Calculations on As substituting for Sb (site 2 of 4) in In2Al3PSb4 in Imm2 (1 in 20) with r2SCAN yield a lattice parameter a of 4.349 Å, a b of 4.352 Å, a unit-cell edge length c of 30.90 Å, a mean dopant-site bond length (CN = 4) of 2.573 Å and an atomic volume change ΔΩ/Ω0 of -0.924 %.
With PBEsol, we obtain for a niobium-for-titanium substitution in Sr3Ti2RuO9 in No. 65 (1 in 4) (remark: doubtful) a substitution energy E_sub of 0.61 eV.
With r2SCAN, we obtain for CoIrSi4 in No. 123 a density of states N(E) averaged over approximately EF ± 0.4 eV of 0.285 states/eV per atom.
With PBEsol, we obtain for a W3CrB4(100) slab in No. 44 (7.7 Å film) a work function of 4.74 eV.